Calculated properties

According to r²SCAN, PdAl5 (I4/mcm) has a Pd 4d projected DOS at the Fermi level (states/eV per Pd atom) of 0.076 and an Al 3p projected DOS at the Fermi level (states/eV per Al atom) of 0.14.

At the r²SCAN level, CaPb (#123) shows a Ca 3d projected DOS at the Fermi level (states/eV per Ca atom) of 0.17, a Pb 6s projected DOS at the Fermi level (states/eV per Pb atom) of 0.043 and a Pb 6p projected DOS at the Fermi level (states/eV per Pb atom) of 0.41.

At the r²SCAN level, Y2GaAl (P21/m) shows an Y 4d projected DOS at the Fermi level (states/eV per Y atom) of 0.82, a Ga 4s projected DOS at the Fermi level (states/eV per Ga atom) of 0.006, a Ga 4p projected DOS at the Fermi level (states/eV per Ga atom) of 0.29 and an Al 3p projected DOS at the Fermi level (states/eV per Al atom) of 0.30.

At the r²SCAN level, ScRuIrGa (F-43m) shows a Sc 3d projected DOS at the Fermi level (states/eV per Sc atom) of 0.43, a Ru 4d projected DOS at the Fermi level (states/eV per Ru atom) of 1.06, an Ir 5d projected DOS at the Fermi level (states/eV per Ir atom) of 0.46, a Ga 4s projected DOS at the Fermi level (states/eV per Ga atom) of 0.12 and a Ga 4p projected DOS at the Fermi level (states/eV per Ga atom) of 0.43.

According to r²SCAN, La2Pd4SbAs3 (#115) has a La 5d projected DOS at the Fermi level (states/eV per La atom) of 0.46, a La 4f projected DOS at the Fermi level (states/eV per La atom) of 0.11, a Pd 4d projected DOS at the Fermi level (states/eV per Pd atom) of 0.32, a Sb 5s projected DOS at the Fermi level (states/eV per Sb atom) of 0.040, a Sb 5p projected DOS at the Fermi level (states/eV per Sb atom) of 0.32 and an As 4s projected DOS at the Fermi level (states/eV per As atom) of 0.043.

At the r²SCAN level, YMgPt2 (#123) shows an Y 4d projected DOS at the Fermi level (states/eV per Y atom) of 0.50 and a Pt 5d projected DOS at the Fermi level (states/eV per Pt atom) of 0.18.

At the r²SCAN level, Ti4GaP (#124) shows a Ti 3d projected DOS at the Fermi level (states/eV per Ti atom) of 0.59, a Ga 4s projected DOS at the Fermi level (states/eV per Ga atom) of 0.013, a Ga 4p projected DOS at the Fermi level (states/eV per Ga atom) of 0.18 and a P 3p projected DOS at the Fermi level (states/eV per P atom) of 0.060.

At the r2SCAN+U level, CaMnRuO6 (P312) shows a Ca 3d projected DOS at the Fermi level (states/eV per Ca atom) of 0.047, a Mn 3d projected DOS at the Fermi level (states/eV per Mn atom) of 0.097, a Ru 4d projected DOS at the Fermi level (states/eV per Ru atom) of 1.63 and an O 2p projected DOS at the Fermi level (states/eV per O atom) of 0.43.

According to r²SCAN, Hf2Rh2Au (#127) has a Hf 5d projected DOS at the Fermi level (states/eV per Hf atom) of 0.90, a Rh 4d projected DOS at the Fermi level (states/eV per Rh atom) of 0.34 and an Au 5d projected DOS at the Fermi level (states/eV per Au atom) of 0.063.

At the r²SCAN level, V3GaC2 (P63/mmc) shows a V 3d projected DOS at the Fermi level (states/eV per V atom) of 1.06, a Ga 4s projected DOS at the Fermi level (states/eV per Ga atom) of 0.005, a Ga 4p projected DOS at the Fermi level (states/eV per Ga atom) of 0.071 and a C 2p projected DOS at the Fermi level (states/eV per C atom) of 0.066.

According to r²SCAN, Tl3Cr2HfSe6 (#12) has a Tl 6s projected DOS at the Fermi level (states/eV per Tl atom) of 0.025, a Tl 6p projected DOS at the Fermi level (states/eV per Tl atom) of 0.37, a Cr 3d projected DOS at the Fermi level (states/eV per Cr atom) of 0.32, a Hf 5d projected DOS at the Fermi level (states/eV per Hf atom) of 0.087 and a Se 4p projected DOS at the Fermi level (states/eV per Se atom) of 0.046.

At the r²SCAN level, YMgIn (#194) shows an Y 4d projected DOS at the Fermi level (states/eV per Y atom) of 1.10, an In 5s projected DOS at the Fermi level (states/eV per In atom) of 0.007 and an In 5p projected DOS at the Fermi level (states/eV per In atom) of 0.40.

According to r²SCAN, PrAlGe (I41md) has a Pr 5d projected DOS at the Fermi level (states/eV per Pr atom) of 0.10, an Al 3p projected DOS at the Fermi level (states/eV per Al atom) of 0.027, a Ge 4s projected DOS at the Fermi level (states/eV per Ge atom) of 0.004 and a Ge 4p projected DOS at the Fermi level (states/eV per Ge atom) of 0.026.

At the r²SCAN level, V8W3Al (#160) shows a V 3d projected DOS at the Fermi level (states/eV per V atom) of 0.97, a W 5d projected DOS at the Fermi level (states/eV per W atom) of 0.62 and an Al 3p projected DOS at the Fermi level (states/eV per Al atom) of 0.099.

At the r²SCAN level, Sc2TiGaC (#123) shows a Sc 3d projected DOS at the Fermi level (states/eV per Sc atom) of 0.44, a Ti 3d projected DOS at the Fermi level (states/eV per Ti atom) of 1.22, a Ga 4s projected DOS at the Fermi level (states/eV per Ga atom) of 0.003, a Ga 4p projected DOS at the Fermi level (states/eV per Ga atom) of 0.014 and a C 2p projected DOS at the Fermi level (states/eV per C atom) of 0.049.

According to r²SCAN, Au3Sb (#62) has an Au 5d projected DOS at the Fermi level (states/eV per Au atom) of 0.090, a Sb 5s projected DOS at the Fermi level (states/eV per Sb atom) of 0.042 and a Sb 5p projected DOS at the Fermi level (states/eV per Sb atom) of 0.52.

At the r²SCAN level, Fe2RhAl3 (#123) shows a Fe 3d projected DOS at the Fermi level (states/eV per Fe atom) of 0.80, a Rh 4d projected DOS at the Fermi level (states/eV per Rh atom) of 0.24 and an Al 3p projected DOS at the Fermi level (states/eV per Al atom) of 0.13.

At the r²SCAN level, La3CoGa3Si2 (#189) shows a La 5d projected DOS at the Fermi level (states/eV per La atom) of 0.44, a La 4f projected DOS at the Fermi level (states/eV per La atom) of 0.038, a Co 3d projected DOS at the Fermi level (states/eV per Co atom) of 0.42, a Ga 4s projected DOS at the Fermi level (states/eV per Ga atom) of 0.014, a Ga 4p projected DOS at the Fermi level (states/eV per Ga atom) of 0.12 and a Si 3p projected DOS at the Fermi level (states/eV per Si atom) of 0.084.

At the r²SCAN level, Sc4MgZr (#12) shows a Sc 3d projected DOS at the Fermi level (states/eV per Sc atom) of 1.07 and a Zr 4d projected DOS at the Fermi level (states/eV per Zr atom) of 0.77.

According to r²SCAN, ZrNiPdGa (#216) has a Zr 4d projected DOS at the Fermi level (states/eV per Zr atom) of 0.96, a Ni 3d projected DOS at the Fermi level (states/eV per Ni atom) of 0.89, a Pd 4d projected DOS at the Fermi level (states/eV per Pd atom) of 0.37, a Ga 4s projected DOS at the Fermi level (states/eV per Ga atom) of 0.030 and a Ga 4p projected DOS at the Fermi level (states/eV per Ga atom) of 0.45.

At the r²SCAN level, YZrIr2Ga4 (#38) shows an Y 4d projected DOS at the Fermi level (states/eV per Y atom) of 0.67, a Zr 4d projected DOS at the Fermi level (states/eV per Zr atom) of 1.03, an Ir 5d projected DOS at the Fermi level (states/eV per Ir atom) of 0.53, a Ga 4s projected DOS at the Fermi level (states/eV per Ga atom) of 0.031 and a Ga 4p projected DOS at the Fermi level (states/eV per Ga atom) of 0.32.

At the r²SCAN level, TiTaIrPt (I-4m2) shows a Ti 3d projected DOS at the Fermi level (states/eV per Ti atom) of 1.34, a Ta 5d projected DOS at the Fermi level (states/eV per Ta atom) of 0.93, an Ir 5d projected DOS at the Fermi level (states/eV per Ir atom) of 0.33 and a Pt 5d projected DOS at the Fermi level (states/eV per Pt atom) of 0.19.

According to r²SCAN, HfZrBi (#62) has a Hf 5d projected DOS at the Fermi level (states/eV per Hf atom) of 0.76, a Zr 4d projected DOS at the Fermi level (states/eV per Zr atom) of 0.74, a Bi 6s projected DOS at the Fermi level (states/eV per Bi atom) of 0.010 and a Bi 6p projected DOS at the Fermi level (states/eV per Bi atom) of 0.085.

According to r²SCAN, Pd6Sn2Sb (#189) has a Pd 4d projected DOS at the Fermi level (states/eV per Pd atom) of 0.13, a Sn 5s projected DOS at the Fermi level (states/eV per Sn atom) of 0.052, a Sn 5p projected DOS at the Fermi level (states/eV per Sn atom) of 0.27, a Sb 5s projected DOS at the Fermi level (states/eV per Sb atom) of 0.040 and a Sb 5p projected DOS at the Fermi level (states/eV per Sb atom) of 0.30.